Calculations on B1 MgO with 4 substitutional Be on the Mg sublattice per 16-formula-unit supercell (one quasi-random cell, (001) film clamped to the lattice of NbN, space group P1, pseudocubic axes a ≤ b, single domain at 0 K and fixed strain) with DFT (LDA) (remark: not checked against measurements; the rock-salt cell is far from its ideal form; the film keeps a shear from its dopants' order; r2SCAN+rVV10 misses the rise in permittivity seen in real (Be,Mg)O films) yield an out-of-plane εr between E = −1 and +1 MV/cm of 7.88, an induced OOP polarization at 1 MV/cm (dielectrically stiffer sense) of 0.61 μC/cm2 and a capacitive energy density at 1 MV/cm (E ⊥ film plane, stiffer bias direction) of 0.30 J/cm³.

With DFT (r2SCAN), we obtain for dissolved Bi in V2N (P-31m) (rich limits set by the pure elements or spontaneous vacancies, ignoring other compounds) (remark: this method missed its lab check; this route is in doubt) an activation energy for V-vacancy-mediated diffusion at equilibrium under V-rich conditions, referenced to the most stable site of 3.37 eV and an equilibrium Ea for V-vacancy-assisted diffusion from the ground-state site, N-rich of 1.73 eV.

Calculations on CH2CH2OH on C6H6-precovered Mo(110) (1.7 C6H6/nm²) (1.75 nm² cell) with rev-vdW-DF2 yield a q_Bader(ads) of -0.55 e, a ΔWF on adsorption of -0.16 eV and a maximum harmonic vibrational wavenumber of the adsorbate of 3350 cm⁻¹.

With PBEsol on HSE06 geometries, we obtain for substitutional Bi on the Ga site in beta-gallium oxide (C2/m) (charge +1, spin 1/2, on the Ga site with 6 O at a mean 2.00 Å, about Cs symmetry, nucleus: Ga with 6 O at 1.91 to 2.12 Å, 3.16 Å from the atom with the most spin, mean of 2 alike) a nuclear quadrupole coupling constant (NQCC) of gallium-69 of 4.52 MHz and an atomic spin population (Voronoi partitioning) of 0.001 electrons.

With r2SCAN on r2SCAN+rVV10 geometries, we obtain for a Si atom (in ClSi; bonded to Cl, and to 2 N of the surface) of reacted SiCl2 (split into ClSi (on N and Ta) and Cl (on Ta)) on TaN(100) (cubic, clean, distorted) (coverage 0.65 per nm²) (remark: the thin slab distorts; the surface is metastable, as it has a lower form; includes a rearrangement of the slab; other products may be lower) a ground-state QTAIM charge of Si of 1.72 e, a Bader charge of Si with the core hole (hole charge included) of 1.44 e and an increase in the adsorbate's Bader electron population with the core hole (an overestimate of the charge transfer) of 1.09.

Calculations on a recoiling Mo atom in MoS2 (2H polytype, bonded to 6 S, 150-atom cell at 0 K, at r2SCAN+rVV10's lattice, kicked along [-1 0.52 0.48 0.11], 36° from pointing at a bonded neighbour, on a line that passes 0.9 Å from the Mo atom 3.0 Å ahead, one trajectory after a recoil of 32.6 eV) with RPBE on r2SCAN geometries (remark: not checked against measurements; run without spin, though a magnetic state lies lower) yield a total formation energy of the relaxed residual defects of 8.50 eV.

Calculations on the reaction B2H6(g) → BH3* + BH3(g) (dissociative adsorption) at the two atoms of one dimer (bare Si and bare Si) on otherwise H-covered Si0.25Ge0.75(001)-2×1, strained to the lattice of Si (−3.0%) (2.36 nm² cell) with HSE06-D3(BJ)//r2SCAN+rVV10 (remark: not checked against measurements; one random arrangement of the alloy) yield an adsorption energy before reaction (negative if bound) of -0.39 eV and a reaction energy from separated reactants to separated products of -0.01 eV.

Calculations on the reaction HF(g) → HF(surface, split or whole) on 3.0 nm⁻² HF adsorbed on β-Si3N4(10-10) with 4.5 nm⁻² NH2 and 4.5 nm⁻² NH (1.32 nm² cell) with RPBE//r2SCAN+rVV10 (remark: not checked against measurements) yield a mean energy of reaction for building up this coverage from zero of -1.25 eV and an average ΔE of reaction over the coverage range from 1.5 per nm² to the present coverage of -1.22 eV.

With ωB97X-D3(BJ), we obtain for the transition state of the gas-phase ligand exchange RuF5 + GeH4 → RuHF4 + GeH3F (quartet path) a forming Ge–F bond length of 2.14 angstrom and a Mayer bond order (MBO) of the Ge–F bond being formed of 0.28.

Calculations on planar-constrained hexagonal h-AlN with 16.7% of the cations replaced by Mg and 16.7% by Si (clamped to the wurtzite phase's (0001) plane at +1% biaxial strain, one quasi-random Al32Mg8Si8N48 cell) with r2SCAN+rVV10 yield an effective CN of Al of 3.7, an average bond distance of Al to its bonded neighbors of 1.850 angstrom, an effective CN of Mg of 4.3, an average bond distance of Mg to its bonded neighbors of 1.986 angstrom, an effective CN of Si of 3.5 and an average bond distance of Si to its bonded neighbors of 1.737 angstrom.

With DFT (r2SCAN), we obtain for Mg diffusion along the coincidence interface of Al(111) with Ti-terminated TiN(111) (matched at 13:12 surface cells, rotated by 16.1°, TiN strained by -1.7% and -1.7%) (remark: this method missed its lab check; an idealized interface) a segregation energy from the energetically most favorable site in bulk aluminum (negative if exothermic) of -0.15 eV.

Calculations on a shorted capacitor of polar (Pca21) Hf0.5Zr0.5O2 (001) between Ti-ended TiN(111) electrodes (8 cation planes thick, ordered alloy, rock-salt TiN strained to fit the film, abrupt single-domain model, polarization counted from cubic fluorite, with W in place of the metal of the electrode's first plane at its top interface, polarized toward the top interface) with LDA on r2SCAN+rVV10 geometries (remark: not checked against measurements; the reference film became distorted at an interface) yield a ΔΦBn at the top interface vs. the unmodified interface of 1.04 eV.

With DFT (r2SCAN), we obtain for O on C's site next to S on C's site in 4H-SiC (P63mc) (4H polytype, charge 0, C1 symmetry, atom: the defect's O, with 2 Si as neighbours) (remark: the structure may be metastable in r2SCAN) a highest local vibrational mode (LVM) frequency with only this atom allowed to move of 897 cm⁻¹, an Einstein wavenumber along the intermediate principal axis (all other atoms fixed) of 407 cm⁻¹ and an Einstein wavenumber along the softest principal axis (all other atoms fixed) of 270 cm⁻¹.

With ωB97M-V/SMD//B3LYP-D4, we obtain for the aqueous oxidation of the Si-Sb bond of Si(OH)3-SbH2 (a cluster model of antimony-doped silicon) by peracetic acid (3 further explicit waters, etchant at 1 mol/L, a third alternative to the lowest path found, multistep oxidation) (remark: this method missed its lab check; rough, as a constrained structure stands in for a saddle) an effective activation Gibbs energy at 25 °C (maximum rise above the lowest preceding minimum, reactants included) of 92.8 kJ mol⁻¹.

Calculations on the Ta-S pair (Ta_Hf–S_O) in m-hafnium oxide (charge 0, spin 1/2, on the O site with 3 Hf at a mean 2.08 Å, about C1 symmetry, nucleus: O with 1 Ta at 2.11 Å and 3 Hf at 2.15 to 2.24 Å, 2.11 Å from the atom with the most spin) with PBEsol on HSE06 geometries yield an a_iso(¹⁷O) of 0.29 MHz, a ¹⁷O anisotropic hfi parameter (A∥ − a)/2 of -3.00 MHz, an eQV_zz/h at the ¹⁷O nucleus of 1.01 MHz and an atomic spin population (Voronoi partitioning) of 0.029 electrons.

With dielectric-dependent range-separated hybrid r2SCAN, we obtain for Pt adatom defect on a suspended 1T-ZrS2 monolayer (remark: such values missed their lab check) a charge-state transition level (0/−) referenced to the VBM of 2.51 eV, a charge-state transition level (0/−) under the CBM of 0.35 eV, an ε(0/-1) vs. vacuum of -5.00 eV, a charge-state transition level (−/2−) referenced to the VBM of 2.90 eV, a charge-state transition level (−/2−) under the CBM of -0.04 eV and an ε(-1/-2) vs. vacuum of -4.61 eV.